Simulation summary

1. gaseous WCl5(NEt2), name: pentachloro(diethylamido)tungsten: binary-encounter-Bethe (BEB) theory on G0W0 levels//ωB97X-D3(BJ) (remark: not checked against measurements) k_ion (Maxwellian electrons, kBT = 2 eV) 8.1e-16 m³/s, k_ion (Maxwellian electrons, kBT = 3 eV) 7.2e-15 m³/s, k_ion (Maxwellian electrons, kBT = 5 eV) 4.9e-14 m³/s, k_ion (Maxwellian electrons, kBT = 10 eV) 2.6e-13 m³/s
2. gaseous SiH2(OEt)2, name: diethoxysilane: binary-encounter-Bethe (BEB) theory on G0W0 levels//ωB97X-D3(BJ) (remark: not checked against measurements) k_ion (Maxwellian electrons, kBT = 2 eV) 2.5e-16 m³/s, k_ion (Maxwellian electrons, kBT = 3 eV) 2.5e-15 m³/s, k_ion (Maxwellian electrons, kBT = 5 eV) 2e-14 m³/s, k_ion (Maxwellian electrons, kBT = 10 eV) 1.2e-13 m³/s
3. gaseous ZnEt(NEtMe), name: ethyl(ethylmethylamido)zinc: binary-encounter-Bethe (BEB) theory on G0W0 levels//ωB97X-D3(BJ) (remark: not checked against measurements) k_ion (Maxwellian electrons, kBT = 2 eV) 7.4e-16 m³/s, k_ion (Maxwellian electrons, kBT = 3 eV) 4.9e-15 m³/s, k_ion (Maxwellian electrons, kBT = 5 eV) 2.9e-14 m³/s, k_ion (Maxwellian electrons, kBT = 10 eV) 1.4e-13 m³/s
4. gaseous IrH(chd), name: (1,3-cyclohexadiene)hydridoiridium: binary-encounter-Bethe (BEB) theory on G0W0 levels//ωB97X-D3(BJ) (remark: not checked against measurements) k_ion (Maxwellian electrons, kBT = 2 eV) 1.4e-15 m³/s, k_ion (Maxwellian electrons, kBT = 3 eV) 8.5e-15 m³/s, k_ion (Maxwellian electrons, kBT = 5 eV) 4.4e-14 m³/s, k_ion (Maxwellian electrons, kBT = 10 eV) 1.9e-13 m³/s